Calculated properties

At the r2SCAN with half a core hole level, an O atom (of a hydroxyl; neighbours Zn at 2.05 Å (which has 4 O), Zn at 2.09 Å (5 O), In at 2.28 Å (6 O); H at 0.971 Å; 0.97 Å from the defect) at interstitial H (charge +1; as a hydroxyl; nearest metals Zn at 2.3 Å, Zn at 2.3 Å, Zn at 2.5 Å, In at 2.6 Å and Ga at 2.9 Å) in amorphous InGaZnO$_{4}$ (remark: such values missed their lab check; a learned potential made the glass) shows an O K-edge XANES onset shift (same atom, with defect minus without) of 2.53 eV and a centre-of-gravity shift of the O K-edge absorption spectrum with respect to the same atom in the defect-free cell of 1.39 eV. According to r2SCAN with a full core hole, an O atom (neighbours Ga at 1.87 Å (which has 4 O), In at 2.11 Å (5 O), In at 2.22 Å (6 O), In at 2.58 Å (4 O); 2.07 Å from the defect) at an O vacancy (charge 0; the missing O was bonded to 3 In and 1 Ga; nearest metals In at 1.3 Å, Ga at 2.0 Å, In at 2.4 Å, In at 2.5 Å and Zn at 3.1 Å) in amorphous In-Ga-Zn oxide (In:Ga:Zn = 1:2:1) (remark: such values missed their lab check; a learned potential made the glass) has an O K-edge XANES onset shift (same atom, with defect minus without) of -0.04 eV and a centre-of-gravity shift of the O K-edge absorption spectrum with respect to the same atom in the defect-free cell of 0.14 eV.